First-principles data

compound & case & method & remark & ¹¹⁵In quadrupole coupling C_Q (eQV_zz/h) [MHz] \\
\hline
a-In-Zn-O (cation ratio In:Zn = 2:1) & In atom (bonded to 5 O at 2.03 to 2.22 Å), pristine structure from quench run 3 & r2SCAN with semicore states & such values missed their lab check, which had only other elements; a learned potential made the glass & 378 \\
a-In-Zn-O (cation ratio In:Zn = 5:1) & In atom (bonded to 5 O; to 6 O without the defect; 2.80 Å from the defect) at an O vacancy holding one H (charge -1; as H on metal; the missing O was bonded to 4 In; nearest metals In at 1.9 Å, In at 2.0 Å, In at 2.3 Å, In at 2.9 Å and Zn at 3.7 Å) & HSE06 on r2SCAN geometries & such values missed their lab check, which had only other elements; a learned potential made the glass; it may ionize in a larger cell; metals trap two of the electrons, and in HSE06 such forms are almost never as stable as charge +1 & 236 \\